Calculated properties

According to r2SCAN on HSE06 geometries, a Sr–Sr defect pair (SrHf–SrHf) in HfZrO4 [Pc, monoclinic] (polar orthorhombic phase, Hf and Zr in alternate (001) planes, charge -1, spin 1/2, about C1 symmetry, nucleus: O with 1 O at 2.06 Å, 2 Hf at 2.16 to 2.28 Å and 2 Zr at 2.16 to 2.38 Å, 2.06 Å from the atom with the most spin) (remark: this charge is never the stable one) has a C_Q(¹⁷O) of -5.51 MHz and a Voronoi spin population of the atom of 0.363 electrons.
According to HSE06 ΔSCF on r2SCAN+rVV10 geometries, a Ga atom (bonded to 3 N, and to O of the surface) of intact adsorbed Ga(NMe2)3 on hydroxyl-terminated α-Al2O3(0001) at a bridging OH coverage of 15.3 nm⁻² (θ = 0.73 nm⁻²) (remark: its lab check passed, but had no case like this; its calibration, in a metal, may not carry over) has a BE(Ga 2p3/2) relative to E_vac of the surface prior to adsorption (single-line experimental calibration) of 1121.62 eV.
According to HSE06 ΔSCF on r2SCAN+rVV10 geometries, a Cl atom (in Cl4Ta; bonded to Ta; one of 4 alike) of the adsorbed product of the step O-H* + TaCl5 → O-TaCl4* + HCl on hydroxylated hexagonal La2O3(0001) surface at a coverage of 10.0 OH nm⁻² (θ = 0.83 nm⁻²) (remark: not checked against measurements; one of several forms of this termination; the surface is metastable, as it has a lower form; the product may have lower forms; a little less sure, as it converged slowly) has a Cl 2p3/2 BE shift from the 5-atom average of Cl bonded to Ta in gas-phase TaCl5 of -2.23 eV.
At the HSE06 on r2SCAN geometries level, an O atom (bonded to 1 In, 1 Ga and 2 Zn; 2.84 Å from the defect) at interstitial H (charge -1; as H on metal; nearest metals Zn at 1.8 Å, Zn at 1.8 Å, Zn at 2.5 Å, Zn at 2.7 Å and In at 3.0 Å) in amorphous oxide with a metal composition of In:Ga:Zn = 1:1:2 (remark: such values missed their lab check; a learned potential made the glass; usually not the lowest form at this charge) shows an electric quadrupole coupling constant C_Q of the O-17 nucleus of 2.21 MHz.
According to CCSD(T)//ωB97X-D3(BJ), the gas-phase dissociative ionization e⁻ + AsMe2(OSiMe3) → AsMe2 + OSiMe3⁺ (rearranged) + 2 e⁻ (remark: not checked against measurements) has a thermochemical onset at 0 K of 9.88 eV.
According to r²SCAN, phosphorus trapped by the silicon vacancy in Ni2Si [Pnma, orthorhombic] (remark: not checked against measurements; the lowest interstitial has a host atom off its site, which may take a high barrier to reach; in the undisturbed crystal it would dissolve less, bind to vacancies more strongly and perhaps move faster) has a base-10 logarithm of the number of vacancies per host atom needed to bind half of the phosphorus atoms at 100 °C of -68.0, a base-10 logarithm of the number of vacancies per host atom needed to bind half of the phosphorus atoms at 400 °C of -38.0 and a base-10 logarithm of the number of vacancies per host atom needed to bind half of the phosphorus atoms at 800 °C of -24.1.
According to ωB97M-V//r2SCAN+rVV10, InMe3 adsorbed on Ge(111), with one Cl on each top Ge atom (molecularly adsorbed at 0.80 per nm²) (remark: not checked against measurements) has an adsorption energy (negative if bound) of -0.46 eV.
At the HSE06 level, a F–N defect pair (FO–NO) in ferroelectric orthorhombic HfO2 (charge -1, spin 1/2, on the O site with 3 Hf at a mean 2.10 Å and the O site with 4 Hf at a mean 2.18 Å, about C1 symmetry, nucleus: Hf with 7 O at 2.06 to 2.25 Å, 3.15 Å from the atom with the most spin) (remark: hardly checked against measurements for such a metal; this charge is never the stable one; the electron may be partly the host's own; the orbital term is left out, and may be large; the isotropic part lacks core polarization) shows a ¹⁷⁷Hf A-tensor eigenvalue of smallest magnitude of -11.5 MHz, an intermediate-magnitude principal value of the ¹⁷⁷Hf hyperfine tensor of 11.6 MHz and a ¹⁷⁷Hf principal hyperfine coupling constant (largest in magnitude) of -16.3 MHz.